unmodified nickel (111), ordered monolayer of the alkyne C20H38 (R-C≡CH → RCC* + ½ H2, R = octadecyl), 4.81 molecules/nm², 1 per cell by rev-vdW-DF2 (remark: not checked against measurements) → reaction energy per molecule (from the uncoated surface and the gas, negative if favourable) -3.27 eV, reaction energy per area (from the uncoated surface and the gas, negative if favourable) -15.7 eV/nm², work function of the uncoated surface 5.38 eV
bare Au(111), ordered monolayer of the carboxylic acid C13H23F3O2 (R-COOH → RCOO* + ½ H2, R = 12,12,12-trifluorododecyl), 4.58 molecules per nm², 1 per cell by rev-vdW-DF2 (remark: not checked against measurements; without the herringbone reconstruction) → reaction energy per molecule (from the uncoated surface and the gas, negative if favourable) -0.72 eV, reaction energy per area (from the uncoated surface and the gas, negative if favourable) -3.3 eV/nm², work function of the uncoated surface 5.44 eV